First-principles data

crystal; symmetry; functional; remark; hole mass (harmonic mean over directions) [m_e]
Li2YRhO4; P2/m; r²SCAN; doubtful; 2.474